DFT results

indium gallium aluminum nitride (InGaAlN3) (#156), (0001) in-plane biaxial strain of +0.75%
functional: HSE06@PBE
calculated energy band gap: 1.61 eV

MgVPCl (P4/mmm), -2.25% biaxial strain in the (001) plane
functional: PBE
energy relative to the unstrained structure: 9.425 meV atom⁻¹
average of the two in-plane principal stresses (tension taken as positive): -4.177 GPa

CsPd2O3 (R-3m)
functional: RPBE
calculated lowest direct band-gap energy E_dir: 0.653 eV

Mn-Fe-Co-Ni compound MnFeCoNi5 (#25), (001) in-plane biaxial strain of +3.6%
functional: PBEsol
a: 3.600 Å
cell parameter along the b axis: 3.658 Å
c-axis length: 6.666 Å
crystallographic density Dx: 8.763 g/cm3
average nearest-neighbour interatomic distance: 2.440 Å
distance from iron to the closest atom in its first coordination shell: 2.408 Å